Computed values

Within DFT-HSE06, Rb2Zn5As4 [Cmcm] is found to have a computed min. direct gap of 1.34 eV.

Within DFT-HSE06, Er2Ti2O5S2 [I4/mmm] (remark: 4f levels left out) is found to have a computed min. direct gap of 1.82 eV. As measured, Er2Ti2O5S2 (I4/mmm) has a band gap of 1.94 eV.

Within r2SCANh, Ca3Zn3Te2O12 garnet is found to have a computed min. direct gap of 4.06 eV, a mass density of 5.13 g/cc and an E_hull (compound itself excluded from the hull) of -59 meV atom⁻¹.

CaLa2TiO6 [P21/c] was studied in DFT-HSE06, where its computed min. direct gap equals 5.10 eV, its mass density equals 5.67 g/cc and its E_hull (compound itself excluded from the hull) equals 23 meV atom⁻¹.

Within DFT-HSE06, orthorhombic perovskite YScO3 is found to have a computed min. direct gap of 6.37 eV, a computed electronic band gap E_g with SOC included of 6.37 eV, a mass density of 4.95 g/cc and an E_hull (compound itself excluded from the hull) of 30 meV atom⁻¹. When it is measured, the density is 4.931 g/cm³ (perovskite, from unit-cell volume). When YScO3 (phase not stated) is measured, the band gap is 5.8 eV (film, co-sputtered on Ge).

Al2VO5 [Cmcm] was studied in DFT-HSE06, where its computed min. direct gap equals 2.27 eV.

CsSi3As3 [Pbam] was studied in DFT-HSE06, where its computed min. direct gap equals 1.89 eV.

Within HSEsol, Mg5Se4S [Cmc21] is found to have a computed min. direct gap of 3.66 eV, a mass density of 3.11 g/cc and an E_hull (compound itself excluded from the hull) of 33 meV atom⁻¹.

Sr3GaN3 [P63/m] was studied in DFT-HSE06, where its computed min. direct gap equals 1.53 eV and its computed electronic band gap E_g with SOC included equals 1.42 eV.

Within DFT-r2SCAN, Ca5(PO4)3F [P63/m] is found to have a computed min. direct gap of 6.46 eV.

Within DFT-HSE06, Lu2MgS4 [Fd-3m] is found to have a computed min. direct gap of 2.89 eV, a mass density of 5.04 g/cc and an E_hull (compound itself excluded from the hull) of -14 meV atom⁻¹.

Within r2SCANh, Rb3Nb(O2)4 [I-42m] is found to have a computed min. direct gap of 4.46 eV, a mass density of 3.96 g/cc and an E_hull (compound itself excluded from the hull) of 90 meV atom⁻¹.

Sr3GeO5 [I4cm] was studied in DFT-HSE06, where its computed min. direct gap equals 4.47 eV.

Al2CS [P-3m1] was studied in DFT-HSE06, where its computed min. direct gap equals 4.07 eV.

Within DFT-HSE06, SrLu2O4 [Pnma] is found to have a computed min. direct gap of 5.30 eV and a computed electronic band gap E_g with SOC included of 5.28 eV.

Sr3Ge2O7 [I4/mmm] was studied in DFT-HSE06, where its computed min. direct gap equals 4.04 eV.